Simulation summary

Within r²SCAN, PtScAs (space group F-43m, No. 216) (no spin) is found to have a bulk modulus B of 130 GPa.